Simulation summary

With HSEsol, we obtain for B3SbAs2 (space group Imm2) a computed band gap of 1.42 eV.
Calculations on the (100) InGa2As3 surface (space group Imm2) (6.1 Å thick layer) with HSEsol yield a computed smallest direct gap of 1.297 eV.
Calculations on Nb3B2 (space group P4/mbm) with PBE yield a volume of 12.7 Å³/atom.
Calculations on a 2D sheet of 3R-zirconium dichloride (layer count 2) with HSE06@PBE yield an ionization energy of 4.09 eV.